Within RPBE//rev-vdW-DF2, ring-C6 adsorbed on Si-terminated C54-TiSi2(111) (ring-C6: a ring of bare carbon atoms) (remark: the same calculation in rev-vdW-DF2 missed its lab check; the surface itself rearranges) is found to have a formation energy referenced to gas-phase CH4 and H2 of 12.73 eV.
a single F-for-O substitution in a low-density model of amorphous InGaZnO4 at 5.53 g/cm³ (nearest neighbors of the original O atom: Ga (1.83 Å), Zn (1.98 Å), In (2.16 Å), Zn (2.49 Å), EF = EC, vs. ½F2 and ½O2) was studied in DFT (r2SCAN) (remark: a learned potential made the glass; not checked against measurements; one site in one model), where its ΔEf (charge +1) equals -0.73 eV.